Calculated properties

Crystal & Case & Method & Remark & Result \\
\hline
transition state for diffusion of B into the ferromagnetic Ni(111) surface & B coverage 2.1 atoms/nm², between the most stable surface site and the most stable subsurface site up to 2.15 Å deep & rev-vdW-DF2 & - & largest shift in a host atom's position 1.08 angstrom; host strain energy E_strain 1.76 eV \\
atomic F on the Ru/Si-terminated CsCl-type RuSi(110) surface & least strongly bound atom of the F adlayer (5.5 nm⁻², 4 per cell), lowest-energy site, other adatoms remaining on the surface & rev-vdW-DF2 & metastable, as a structure with another adatom moved lies lower & largest F-induced displacement of a host atom (all F atoms in the cell combined) 0.43 angstrom; host-lattice strain energy per cell due to all F atoms 1.06 eV \\
O_ad on the (10-11) face of Ru & least strongly bound atom of the O adlayer (10.6 nm⁻², 7 per cell), lowest-energy site, other adatoms remaining on the surface & rev-vdW-DF2 & - & largest O-induced displacement of a host atom (all O atoms in the cell combined) 0.16 angstrom; host-lattice strain energy per cell due to all O atoms 0.67 eV \\
subsurface interstitial C under the Ti(0001) surface & 1.9 C atoms/nm², most stable site 2.15 to 4.3 Å deep & rev-vdW-DF2 & magnetic, but relaxed without spin & largest shift in a host atom's position 0.12 angstrom; host strain energy E_strain 0.11 eV \\
interstitial F in the subsurface of Co/Si-terminated CoSi2(110) & fluorine overlayer of 9.9 atoms/nm² (8 per cell), most loosely bound atom at its most stable interstitial site within a depth of 2.15 Å, others left adsorbed & rev-vdW-DF2 & the layer reconstructs the surface, and other reconstructions may be lower & largest F-induced displacement of a host atom (all F atoms in the cell combined) 1.68 angstrom; host-lattice strain energy per cell due to all F atoms 4.90 eV \\
interstitial S in the subsurface of Ni/Si-terminated NiSi(010) & b < a < c setting, S coverage 1.7 nm⁻², lowest-energy site ≤ 2.15 Å deep & rev-vdW-DF2 & metastable, as a structure with a displaced host atom lies over 1 eV lower & largest shift in a host atom's position 1.11 angstrom; host strain energy E_strain 3.24 eV \\